First-principles data

ZrRuNiIn(110) (F4̄3m, #216), film thickness 4.5 Å / MACE-MPA-0 (machine-learned potential) / surface energy: 1.33 J/m2
Li2PbGeSe4 (I-42m) / WC / calculated smallest valence-to-conduction band gap at the same k-point: 1.645 eV
TiSi4C5 (Imm2) / DD-PBE0 / calculated largest E_g near the Fermi energy: 1.974 eV / calculated energy of the lowest unoccupied state relative to the highest occupied state: 1.974 eV
V₄Rh₅, (100)-oriented slab, approximately 8 Å thick, {110} in cubic notation / MS-B86bl / work function Φ: 4.12 eV
BeHg₂Te₃ (P3m1, #156), substitutional Bi on the Te site (site 4 of 6), 1 of 24 replaced / PBEsol (remark: doubtful: the moment doesn't fit the electron count, so bands are partly filled on this k-mesh) / net spin magnetisation per cell: 0.685 Bohr magnetons / maximum local spin moment: 0.074 Bohr magnetons
La₄RhGa₃ (Pmm2, #25), neutral vacant La site (next to 5 Ga and 2 Rh), 32-atom host supercell, chemical potentials taken from the elemental phases / r2SCAN / formation energy: 2.60 eV
Sc₄ZrO (P1̄, #2), neutral vacant Sc site (14-fold site), calculated in a cell of 36 atoms / HSE12 / DOS within ~0.4 eV of E_F: 0.634 states/eV per atom
Pb₃Sn₂Se₂Te₃(100) (C2/m, #12), film thickness 19.1 Å / SCAN+rVV10 / ionization energy: 4.39 eV
CuCd₂InSe₄(010) (Cm, #8), film thickness 6.3 Å / r2SCAN / electron affinity χ: 4.19 eV
NiAs-type ScTe, substitutional Ti on the Sc site, 1 of 18 replaced / r2SCAN / substitution energy E_sub: 1.09 eV
ZrS (P4/nmm), Au substituting for Zr, 1 in 16 / GFN1-xTB (tight binding) (remark: doubtful: it relaxed to a cell whose proportions differ from the given one's by over 8%) / DOS within ~0.4 eV of E_F: 3.205 states/eV per atom
Ge3Se2Te (P21/m), (010) surface, 4.0 Å film / r2SCAN (remark: doubtful: it includes the strain energy of another functional's geometry) / surface energy: 0.07 J/m2